First-principles data

compound, symmetry, method, γ_surf [J/m^2]
(031)-oriented GaTa5Si3 surface, "Pnma, #62", r²SCAN, 2.09
(10-2)-oriented Al8SrK7O15N surface, "P-1, #2", r²SCAN, 1.17